Calculated properties

amorphous In-Ga-Zn oxide (In:Ga:Zn = 5:1:6), O atom (bonded to 2 In and 1 Ga; 3.18 Å from the defect) at an O vacancy with one H 3.2 Å away (charge -1; as H on metal; the missing O was bonded to 1 In, 1 Ga and 1 Zn; the metals nearest to the vacant site are In at 1.7 Å, In at 2.0 Å, In at 2.3 Å, Zn at 2.3 Å and Zn at 3.7 Å) by r2SCAN (remark: such values missed their lab check; a learned potential made the glass; the structure isn't a minimum in HSE06; metals trap two of the electrons, and in HSE06 such forms are almost never as stable as charge +1) → ¹⁷O NMR quadrupolar coupling parameter C_Q 3.79 MHz, EFG tensor asymmetry 0.49
amorphous In-Ga oxide (In:Ga = 1:5), O atom (bonded to 1 In and 2 Ga at 1.83 to 2.14 Å) (the higher in coupling of 2 such), defect-free, quenched sample 5 by r2SCAN (remark: such values missed their lab check; a learned potential made the glass) → ¹⁷O NMR quadrupolar coupling parameter C_Q 5.30 MHz, EFG tensor asymmetry 0.40
Ga-Zn-O in the amorphous phase (Ga:Zn at. ratio 1:2), O atom (of a hydroxyl; neighbours Zn at 2.05 Å (which has 4 O), Ga at 2.19 Å (5 O), Zn at 2.19 Å (5 O); H at 0.968 Å; 0.97 Å from the defect) at interstitial H (charge -1; as a hydroxyl; nearest metals Zn at 2.5 Å, Zn at 2.6 Å, Ga at 2.7 Å, Zn at 2.7 Å and Ga at 2.7 Å) by LAK on r2SCAN geometries (remark: such values missed their lab check; a learned potential made the glass; metals trap two of the electrons, and in HSE06 such forms are almost never as stable as charge +1; includes a lasting rearrangement of the glass) → ¹⁷O NMR quadrupolar coupling parameter C_Q -7.03 MHz, EFG tensor asymmetry 0.26
a-InGaZnO4 at a low density of 4.75 g/cm³, O atom (bonded to 1 In, 1 Ga and 1 Zn; 3.40 Å from the defect) at two interstitial H from a split H2 (charge 0; as one H on metal and a hydroxyl; the metals nearest to either H are In at 1.7 Å, Zn at 2.4 Å, Zn at 2.4 Å, In at 2.8 Å and Zn at 3.4 Å) by HSE06 on r2SCAN geometries (remark: such values missed their lab check; a learned potential made the glass; the structure isn't a minimum in HSE06) → ¹⁷O NMR quadrupolar coupling parameter C_Q 4.49 MHz
amorphous In-Ga-Zn oxide (In:Ga:Zn = 1:1:2), O atom (bonded to 1 In, 1 Ga and 1 Zn; to 2 In, 1 Ga and 1 Zn without the defect; 1.81 Å from the defect) at an O vacancy (charge +2; the missing O was bonded to 1 In, 1 Ga and 1 Zn; nearest metals In at 2.2 Å, Ga at 2.3 Å, Zn at 2.4 Å, Zn at 3.2 Å and Zn at 3.3 Å) by HSE06 on r2SCAN geometries (remark: such values missed their lab check; a learned potential made the glass) → ¹⁷O NMR quadrupolar coupling parameter C_Q 4.56 MHz
amorphous indium gallium zinc oxide with an atomic ratio of In:Ga:Zn = 2:1:3, O atom (bonded to 1 In, 1 Ga and 1 Zn at 1.84 to 2.11 Å), pristine, quenched model 6 by r2SCAN (remark: such values missed their lab check; a learned potential made the glass) → ¹⁷O NMR quadrupolar coupling parameter C_Q -5.36 MHz, EFG tensor asymmetry 0.75
amorphous indium gallium zinc oxide with an atomic ratio of In:Ga:Zn = 1:1:4, O atom (bonded to 2 In and 2 Zn; 3.34 Å from the defect) at an O vacancy holding one H (charge +1; as H on metal; the missing O was bonded to 1 In and 3 Zn; nearest metals Zn at 1.8 Å, Zn at 1.8 Å, Zn at 2.0 Å, In at 2.4 Å and Ga at 3.6 Å) by LAK on r2SCAN geometries (remark: such values missed their lab check; a learned potential made the glass) → ¹⁷O NMR quadrupolar coupling parameter C_Q -1.61 MHz
amorphous indium gallium zinc oxide with an atomic ratio of In:Ga:Zn = 1:4:1, O atom (bonded to 2 In and 2 Ga at 1.82 to 2.22 Å), pristine, quenched model 3 by r2SCAN (remark: such values missed their lab check; a learned potential made the glass) → ¹⁷O NMR quadrupolar coupling parameter C_Q -2.17 MHz, EFG tensor asymmetry 0.16
amorphous indium gallium zinc oxide with an atomic ratio of In:Ga:Zn = 1:2:1, O atom (bonded to 2 Ga and 1 Zn at 1.89 to 1.98 Å), pristine, quenched model 8 by HSE06 on r2SCAN geometries (remark: such values missed their lab check; a learned potential made the glass) → ¹⁷O NMR quadrupolar coupling parameter C_Q 4.19 MHz
In-Zn-O in the amorphous phase (In:Zn at. ratio 5:1), O atom (bonded to 3 In; 3.60 Å from the defect) at an O vacancy (charge +2; the missing O was bonded to 4 In; nearest metals In at 2.3 Å, In at 2.7 Å, In at 2.7 Å, In at 2.9 Å and In at 3.5 Å) by r2SCAN (remark: such values missed their lab check; a learned potential made the glass; includes a lasting rearrangement of the glass) → ¹⁷O NMR quadrupolar coupling parameter C_Q 3.69 MHz, EFG tensor asymmetry 0.51
amorphous In-Ga oxide (In:Ga = 2:1), O atom (bonded to 2 In and 2 Ga; 3.32 Å from the defect) at an O vacancy (charge +2; the missing O was bonded to 2 In and 1 Ga; nearest metals Ga at 2.6 Å, In at 2.6 Å, In at 2.8 Å, In at 3.2 Å and In at 3.4 Å) by HSE06 on r2SCAN geometries (remark: such values missed their lab check; a learned potential made the glass; includes a lasting rearrangement of the glass) → ¹⁷O NMR quadrupolar coupling parameter C_Q -2.26 MHz
amorphous indium gallium zinc oxide with an atomic ratio of In:Ga:Zn = 1:3:6, O atom (bonded to 2 Ga and 1 Zn; 2.93 Å from the defect) at interstitial H (charge -1; as H on metal; nearest metals Zn at 1.6 Å, Zn at 1.8 Å, Ga at 2.5 Å, Zn at 3.1 Å and Zn at 3.3 Å) by HSE06 on r2SCAN geometries (remark: such values missed their lab check; a learned potential made the glass; usually not the lowest form at this charge) → ¹⁷O NMR quadrupolar coupling parameter C_Q 4.90 MHz
amorphous Ga-Zn oxide (Ga:Zn = 2:1), O atom (bonded to 2 Ga and 1 Zn; 2.12 Å from the defect) at interstitial H (charge +1; as a hydroxyl; nearest metals Zn at 2.4 Å, Ga at 2.4 Å, Ga at 2.5 Å, Zn at 2.6 Å and Ga at 2.7 Å) by HSE06 on r2SCAN geometries (remark: such values missed their lab check; a learned potential made the glass) → ¹⁷O NMR quadrupolar coupling parameter C_Q 4.87 MHz
In-Ga-O in the amorphous phase (In:Ga at. ratio 1:2), O atom (bonded to 2 In and 2 Ga; 3.36 Å from the defect) at an O vacancy (charge +2; the missing O was bonded to 1 In and 2 Ga; nearest metals Ga at 2.4 Å, In at 2.5 Å, Ga at 2.5 Å, In at 3.1 Å and Ga at 3.6 Å) by LAK on r2SCAN geometries (remark: such values missed their lab check; a learned potential made the glass; includes a lasting rearrangement of the glass) → ¹⁷O NMR quadrupolar coupling parameter C_Q 3.28 MHz
In-Zn-O in the amorphous phase (In:Zn at. ratio 1:2), O atom (bonded to 2 In and 2 Zn; 3.89 Å from the defect) at an O vacancy holding one H (charge +1; as H on metal; the missing O was bonded to 1 In and 3 Zn; nearest metals Zn at 1.7 Å, In at 1.9 Å, Zn at 2.2 Å, Zn at 2.7 Å and In at 3.3 Å) by r2SCAN (remark: such values missed their lab check; a learned potential made the glass) → ¹⁷O NMR quadrupolar coupling parameter C_Q -3.28 MHz, EFG tensor asymmetry 0.40
In-Zn-O in the amorphous phase (In:Zn at. ratio 1:3), O atom (neighbours Zn at 1.94 Å (which has 3 O), Zn at 2.01 Å (4 O), Zn at 2.02 Å (4 O), Zn at 2.15 Å (4 O); 1.52 Å from the defect) at an O vacancy (charge +2; the missing O was bonded to 4 Zn; nearest metals Zn at 1.8 Å, Zn at 1.9 Å, Zn at 2.0 Å, Zn at 2.1 Å and Zn at 3.0 Å) by LAK on r2SCAN geometries (remark: such values missed their lab check; a learned potential made the glass) → ¹⁷O NMR quadrupolar coupling parameter C_Q 2.19 MHz, EFG tensor asymmetry 0.36
amorphous In-Ga-Zn oxide (In:Ga:Zn = 10:1:1), O atom (bonded to 3 In; to 4 In without the defect; 3.84 Å from the defect) at an O vacancy (charge +2; the missing O was bonded to 2 In and 1 Ga; nearest metals Ga at 1.3 Å, In at 2.4 Å, In at 2.5 Å, Zn at 2.9 Å and In at 3.3 Å) by r2SCAN (remark: such values missed their lab check; a learned potential made the glass; includes a lasting rearrangement of the glass) → ¹⁷O NMR quadrupolar coupling parameter C_Q 3.24 MHz, EFG tensor asymmetry 0.68
In-Ga-O in the amorphous phase (In:Ga at. ratio 3:1), O atom (bonded to 2 In and 1 Ga; 3.58 Å from the defect) at interstitial H (charge -1; as a hydroxyl; nearest metals In at 2.4 Å, Ga at 2.6 Å, In at 2.6 Å, In at 2.7 Å and In at 2.8 Å) by r2SCAN (remark: such values missed their lab check; a learned potential made the glass; it may ionize in a larger cell; metals trap two of the electrons, and in HSE06 such forms are almost never as stable as charge +1) → ¹⁷O NMR quadrupolar coupling parameter C_Q 4.36 MHz, EFG tensor asymmetry 0.33
amorphous In-Zn oxide (In:Zn = 2:1), O atom (bonded to 3 In and 1 Zn; 3.41 Å from the defect) at an O vacancy holding two H (charge 0; as two H on metals; the missing O was bonded to 1 In and 2 Zn; nearest metals Zn at 2.0 Å, In at 2.1 Å, Zn at 2.3 Å, In at 3.4 Å and In at 3.4 Å) by HSE06 on r2SCAN geometries (remark: such values missed their lab check; a learned potential made the glass) → ¹⁷O NMR quadrupolar coupling parameter C_Q 3.30 MHz
amorphous indium gallium zinc oxide with an atomic ratio of In:Ga:Zn = 4:2:3, O atom (bonded to 3 In; to 3 In and 1 Zn without the defect; 3.51 Å from the defect) at interstitial H (charge +1; as a hydroxyl; nearest metals In at 2.6 Å, In at 2.7 Å, In at 2.8 Å, In at 2.9 Å and Ga at 3.1 Å) by HSE06 on r2SCAN geometries (remark: such values missed their lab check; a learned potential made the glass; the sign means little, as η is near 1) → ¹⁷O NMR quadrupolar coupling parameter C_Q 3.21 MHz
amorphous In-Zn oxide (In:Zn = 1:5), O atom (bonded to 1 In and 3 Zn; 3.44 Å from the defect) at an O vacancy with one H 2.7 Å away (charge -1; as H on metal; the missing O was bonded to 4 Zn; the metals nearest to the vacant site are Zn at 1.6 Å, Zn at 1.7 Å, Zn at 1.7 Å, Zn at 2.8 Å and Zn at 3.1 Å) by HSE06 on r2SCAN geometries (remark: such values missed their lab check; a learned potential made the glass; metals trap two of the electrons, and in HSE06 such forms are almost never as stable as charge +1) → ¹⁷O NMR quadrupolar coupling parameter C_Q 1.95 MHz
amorphous indium gallium zinc oxide with an atomic ratio of In:Ga:Zn = 3:1:1, O atom (bonded to 3 In and 1 Zn at 2.16 to 2.27 Å), pristine, quenched model 7 by r2SCAN (remark: such values missed their lab check; a learned potential made the glass) → ¹⁷O NMR quadrupolar coupling parameter C_Q 2.15 MHz, EFG tensor asymmetry 0.64
amorphous indium gallium zinc oxide with an atomic ratio of In:Ga:Zn = 2:1:2, O atom (bonded to 2 In and 1 Ga; 3.30 Å from the defect) at an O vacancy with one H 2.3 Å away (charge -1; as H on metal; the missing O was bonded to 2 In and 1 Zn; the metals nearest to the vacant site are In at 1.6 Å, In at 1.8 Å, Zn at 2.3 Å, Zn at 2.8 Å and Zn at 3.3 Å) by r2SCAN (remark: such values missed their lab check; a learned potential made the glass; metals trap two of the electrons, and in HSE06 such forms are almost never as stable as charge +1) → ¹⁷O NMR quadrupolar coupling parameter C_Q 5.46 MHz, EFG tensor asymmetry 0.46
amorphous Ga-Zn oxide (Ga:Zn = 1:5), O atom (bonded to 4 Zn; 2.82 Å from the defect) at an O vacancy holding one H (charge -1; as H on metal; the missing O was bonded to 4 Zn; nearest metals Zn at 1.6 Å, Zn at 1.8 Å, Zn at 1.8 Å, Zn at 2.5 Å and Zn at 3.4 Å) by HSE06 on r2SCAN geometries (remark: such values missed their lab check; a learned potential made the glass; metals trap two of the electrons, and in HSE06 such forms are almost never as stable as charge +1) → ¹⁷O NMR quadrupolar coupling parameter C_Q -3.08 MHz